DFT-r2SCAN predicts that orthorhombic Ni₅Ta₁₁O₃₂ (Cmmm) has a cell volume per atom of 11.3 Å3/atom.

DFT-r2SCAN gives the (112) surface of CoNiSi4 (P4/mmm) (no spin) a vacuum work function of 5.04 eV.

G0W0 from HSE06 predicts that (NO)2(S2O7) (C2/c) (start: HSE06) has a minimum direct G0W0 band gap (HSE06 starting point) of 5.16 eV and a minimum direct gap minus fundamental gap (G0W0 on HSE06) of 0.05 eV.

DFT-r2SCAN predicts that a (100)-oriented orthorhombic BiPdO₄ surface (Cmmm) has a vacuum work function of 6.57 eV.

DFT-r2SCAN predicts that rhombohedral Ag₄Zn₄Sn₃O₁₂ (R3m) has a formation enthalpy of -1.29 eV atom⁻¹.

the study of doping limits (r²SCAN, against HSE06's band edges) predicts that Cu2Al2SeS3 (C2) has a CBM energy minus n-type Fermi-level pinning energy of 1.32 eV and a p-type Fermi-level pinning energy above the valence-band maximum of -0.10 eV.

DFT-r2SCAN predicts that a (111)-oriented tetragonal TiNiRh₂ surface (P4₂/mmc) (no spin) has a vacuum work function of 4.47 eV.

DFT-r2SCAN predicts that a (112)-oriented TiAl3-type TaPt₃ surface has a surface energy γ of 2.06 J m-2.

DFT-r2SCAN predicts that Al8Mo11ReN24 (Amm2) (rich: N) has a surface energy of the easiest face's energetically favored termination at the upper limit of the N chemical potential of 1.59 J m-2 and a work function Φ for the most stable facet and termination at the N-rich limit of 4.75 eV.

DFT-r2SCAN predicts that monoclinic In₈Ga₇MoF₃₂ (Pm) has a formation enthalpy of -2.50 eV atom⁻¹.

DFT-r2SCAN gives a (1-11)-oriented triclinic Ir₅Si₄ surface (P-1) a surface energy γ of 1.80 J m-2.

DFT-r2SCAN predicts that monoclinic Nb₁₈N₁₉ (C2) has a shear modulus G of 194 GPa and a Young's modulus of 481 GPa.

DFT-r2SCAN gives Li2Be7Nb2O11 (R3m) a B_0 of 195 GPa.

DFT-HSE06 predicts that rhombohedral ordered Sr₀.₂₅Ca₀.₇₅Se (R-3m) has a calculated smallest valence-to-conduction band separation at the same k-point of 3.86 eV and a calculated energy gap including spin-orbit interaction of 2.82 eV.

RPBE gives a (001)-oriented orthorhombic Cr₄AlB₄ surface (Immm) (remark: on the Cr side of (001), with the saddle 0.18 eV below the gas) a dissociative adsorption barrier of gas-phase H₂ (RPBE) of 0.00 eV.

DFT-r2SCAN predicts that a (20-21)-oriented NiAs-type platinum monobismuthide surface has a surface energy γ of 0.78 J m-2.